First-principles data

We ran r²SCAN+rVV10 on a P4/mmm NbIr (101)/F-43m AlSb (110) stack (remark: this method failed a lab check: work of separation) and found that its work of separation is 2.20 J/m².
When a P-3m1 Sb2Te (0001)/P41212 TeO2 (101) stack is calculated with r²SCAN+rVV10 (remark: this method failed a lab check: work of separation), the work of separation is 0.239 J/m².
We ran r²SCAN+rVV10 on a Fm-3m LuN (100)/P42/mnm MgSb2O6 (100) stack and found that its work of separation is 1.26 J/m², its shortest nearest-neighbour distance across the interface is 2.12 Å and its dipole-induced potential shift at the interface is -3.76 eV.
We ran r²SCAN+rVV10 on a R-3m Ca2AsI (10-14)/P63/mmc Na3As (0001) stack, coincidence cell 3 and found that its work of separation is 0.523 J/m², its shortest nearest-neighbour distance across the interface is 2.80 Å and its dipole-induced potential shift at the interface is 1.19 eV.
When a P63/mmc AuSn (10-11)/I41/a ZrGeO4 (112) stack is calculated with r²SCAN+rVV10 (remark: this method failed a lab check: work of separation), the work of separation is 1.16 J/m².
We ran r²SCAN+rVV10 on Fm-3m Ca(100) on Fm-3m LiBr(100) (remark: this method failed a lab check: work of separation) and found that its work of separation is 0.471 J/m².
When a Pca21 HfO2 (100)/I4/mmm Ba4Sb2O (001) stack is calculated with r²SCAN+rVV10, the work of separation is 0.933 J/m², the shortest nearest-neighbour distance across the interface is 2.70 Å and the dipole-induced potential shift at the interface is 1.38 eV.
We ran r²SCAN+rVV10 on a Fm-3m Cu (100)/Fm-3m MgSe (100) stack (remark: this method failed a lab check: work of separation) and found that its work of separation is 1.03 J/m².
When Pnma Ni2Si(101) on F-43m AlP(110) is calculated with r²SCAN+rVV10 (remark: this method failed a lab check: work of separation), the work of separation is 2.18 J/m².
We ran r²SCAN+rVV10 on a Cmcm ZrSi2 (010)/Fm-3m CrN (100) stack (remark: this method failed a lab check: work of separation) and found that its work of separation is 2.43 J/m².
We ran r²SCAN+rVV10 on an I4/mmm Mn2Au (001)/Pnma NiGe (001) stack and found that its work of separation is 2.89 J/m², its shortest nearest-neighbour distance across the interface is 2.36 Å and its contact potential difference V_CPD is -0.629 eV.
When Sn(100) on HfO2(111) (baddeleyite structure) is calculated with r²SCAN+rVV10 (remark: this method failed a lab check: a work of adhesion's change between two substrates), the work of separation is 0.500 J/m², the min(W_sep, 2γ_metal) is 0.499 J/m² and the equilibrium wetting angle θeq is 99.2 degrees.
We ran r²SCAN+rVV10 on a Fm-3m Au (111)/R-3m AgScO2 (0001) stack, coincidence cell 2 (remark: this method failed a lab check: work of separation) and found that its work of separation is 1.64 J/m².
We ran r²SCAN+rVV10 on a Pmmn Cu3Sn (100)/P42/mnm MoO2 (101) stack and found that its work of separation is 1.71 J/m² and its shortest nearest-neighbour distance across the interface is 1.99 Å.
We ran r²SCAN+rVV10 on a Pm-3m ScAl3 (110)/F-43m LiAlGe (110) stack (remark: this method failed a lab check: work of separation) and found that its work of separation is 1.88 J/m².
When R-3m CaCN2(11-20) on F-43m GaAs(110) is calculated with r²SCAN+rVV10, the work of separation is 0.860 J/m², the shortest nearest-neighbour distance across the interface is 2.04 Å and the dipole-induced potential shift at the interface is -1.97 eV.